Simulation summary

compound  space group  case  theory  remark  result
B2 VRu  -  vanadium-site strontium (Sr_V), 1 in 16  HSE06  -  substitution energy E_sub 3.4 eV
Nb₂WSi₃C₆  P3m1  -  PBEsol  -  density of states within about 0.4 eV of the Fermi energy 0.287 states/eV per atom
FeNi₂  P6̄2m  (101̄0) slab, 5.9 Å film  r2SCAN  -  density of states within about 0.2 eV of the Fermi energy 0.899 states/eV per atom; spin polarisation of the electronic states near the Fermi level -69.12 %; maximum local spin moment 3.101 μB
Y₈C₃NS₄  R3̄m  neutral yttrium self-interstitial (Yᵢ), 32-atom cell, from the pure elements  HSE06  doubtful: it includes the strain energy of another functional's geometry  E_form 6.5 eV
InGaAlB₂Sb₅  Cm  -  HSE06  doubtful: it includes the strain energy of another functional's geometry  formation energy per atom 0.1 eV atom⁻¹
ZrIn₃  I4/mmm  (100) slab, 4.2 Å film  r2SCAN  -  mean nearest-neighbor separation 2.945 Å; separation of the film's two opposite outermost atomic planes 2.707 Å; min. internuclear distance 2.932 Å
Sr2MgZnBi4  I-4m2  -  SevenNet-0 (machine-learned potential)  -  formation energy per atom -0.5 eV atom⁻¹
Sc₂Fe₃Cu  P6₃/mmc  (101̄0) slab, 12.5 Å film  HSE06  -  calculated electronic band gap 0.0 eV
Hf₃ZrSe₅Te₃  P1  hafnium-site titanium (Ti_Hf) (next to 4 Se and 2 Te), 1 in 6  r2SCAN  -  calculated energy gap between occupied and unoccupied states 0.000 eV
AuCuIn₂Te₄  I4̄  gold-site cadmium (Cd_Au), 1 in 5  PBEsol  doubtful  substitution energy E_sub -0.3 eV
Ba2SnTe3  C2/c  (001) surface, 13.6 Å film  HISS  doubtful: it includes the strain energy of another functional's geometry  specific surface energy 0.3 J m-2
MgHgGePbP₄  I4̄  -  rSCAN  -  formation energy per atom -0.1 eV atom⁻¹
Ru2PtAg  R3m  (11-20) surface, 5.4 Å film  r2SCAN  -  work function Φ 4.5 eV
V₁₅W  Cmmm  -  r2SCAN  -  density of states within about 0.4 eV of the Fermi energy 1.515 states/eV per atom
KTeOF₃  P2₁  tellurium-site bismuth (Bi_Te), 1 in 4  HSE06  -  calculated energy gap between occupied and unoccupied states 3.140 eV; cell spin magnetic moment 1 μB; maximum local spin moment 0.898 μB
NbCo  P6₃/mmc  neutral niobium vacancy (V_Nb) (16-fold site), 36-atom cell, Nb-rich  PET-OMAD-S (machine-learned potential)  -  E_form 2.4 eV